First-principles data

| formula | system | theory | remark | distance of the incident particle from the nearest target atom 1.2 fs into the simulation [Å] | distance of the incident particle from the nearest target atom 7.3 fs into the simulation [Å] | distance of the incident particle from the nearest target atom 13.4 fs into the simulation [Å] | distance of the incident particle from the nearest target atom 19.6 fs into the simulation [Å] | distance of the incident particle from the nearest target atom 26.4 fs into the simulation [Å] | distance of the incident particle from the nearest target atom 34.1 fs into the simulation [Å] |
|---|---|---|---|---|---|---|---|---|---|
| fluorinated (-111)-oriented surface of monoclinic-phase HfO2 with fluorine at 18.3 atoms per square nanometre | one impact of a neutral 50 eV Kr atom, θ = 0° from the surface normal, impact parameter b = 1.14 Å (F, height 1.0 Å) and 1.30 Å (Hf, depth 0.5 Å), T_slab = 0 K, depth = 0 at the topmost host atom, negative above | r²SCAN molecular dynamics | one trajectory, not a mean | 3.34 | 2.74 | 2.19 | 1.80 | 1.89 | 1.97 |